r2SCAN run on hexagonal Mo₁₂P₇ (space group #174) finished: mean Bader charge (Mo) = 0.60 e, mean Bader charge (P) = -1.04 e
r2SCAN run on hexagonal ZrAu₅ (space group #189) finished: mean Bader charge (Zr) = 1.86 e, mean Bader charge (Au) = -0.37 e
r2SCAN+rVV10 run on Rb6AuH3Cl2 (space group C2/m) finished: mean Bader charge (Rb) = 0.80 e, mean Bader charge (Au) = -0.78 e, mean Bader charge (H) = -0.77 e, mean Bader charge (Cl) = -0.85 e
r2SCAN run on orthorhombic AgGa₆Al₃ (space group #36) finished: mean Bader charge (Ag) = -0.56 e, mean Bader charge (Ga) = -0.39 e, mean Bader charge (Al) = 0.97 e
r2SCAN run on monoclinic SrMoO₃(HAsO₄)·H₂O (space group #15) finished: mean Bader charge (Sr) = 1.72 e, mean Bader charge (Mo) = 2.78 e, mean Bader charge (H) = 0.62 e, mean Bader charge (As) = 2.81 e, mean Bader charge (O) = -1.15 e
r2SCAN run on orthorhombic PrPS (space group #62) finished: mean Bader charge (Pr) = 1.87 e, mean Bader charge (P) = -0.57 e, mean Bader charge (S) = -1.31 e
r2SCAN run on monoclinic Ba₅Sr₇ (space group #12) finished: mean Bader charge (Ba) = 0.27 e, mean Bader charge (Sr) = -0.19 e
r2SCAN run on rhombohedral Y₂Co₁₄Ga₃ (space group #160) finished: mean Bader charge (Y) = 1.69 e, mean Bader charge (Co) = -0.21 e, mean Bader charge (Ga) = -0.17 e
r2SCAN run on tetragonal dysprosium oxide telluride (Dy₂O₂Te) (space group #139) finished: mean Bader charge (Dy) = 2.08 e, mean Bader charge (O) = -1.40 e, mean Bader charge (Te) = -1.35 e
r2SCAN run on rhombohedral Rb₃H₆TeO₆Cl₃ (space group #167) finished: mean Bader charge (Rb) = 0.88 e, mean Bader charge (H) = 0.61 e, mean Bader charge (Te) = 3.48 e, mean Bader charge (Cl) = -0.81 e, mean Bader charge (O) = -1.23 e
r2SCAN run on VCo3 (space group P63/mmc) finished: mean Bader charge (V) = 1.10 e, mean Bader charge (Co) = -0.37 e
r2SCAN run on tetragonal MnCuAu₂ (space group #123) finished: mean Bader charge (Mn) = 1.03 e, mean Bader charge (Cu) = 0.31 e, mean Bader charge (Au) = -0.67 e